First-principles data

ZrPtSSe3, Sn substituting for Zr in a sheet, 1 in 6
functional: r²SCAN
substitution energy: 3.29 eV

hexagonal Al3 Ga2 Pt1 Sc3 [P-62m]
functional: r²SCAN
lattice constant a: 6.677 Å
lattice constant c: 4.109 Å

Cd5HgSe6 [Cm], I substituting for Se (site 4 of 6), 1 in 18
functional: r²SCAN
lattice constant a: 16.17 Å
lattice constant b: 4.393 Å
lattice constant c: 10.43 Å
mean distance from the doped site to its 4 nearest neighbours: 3.039 Å
change in volume per atom: 2.632 %

tetragonal Al3 Ir1 La1 [I4mm]
functional: HSE
remark: doubtful: it includes the strain energy of another functional's geometry
formation energy: -0.79 eV per atom